Task: estimate the DFT-HSE06 result for zinc-blende TiC (F-43m).
Answer: net magnetic moment μ 0.00 μ_B/atom